First-principles data

When a neutral Sb vacancy (V_Sb) in Al1 As2 Bi1 Ga2 In1 Sb1 (Pm) (relative to the pure elements, supercell of 32 atoms) is calculated with PBEsol (remark: doubtful), the ΔEf is 1.90 eV.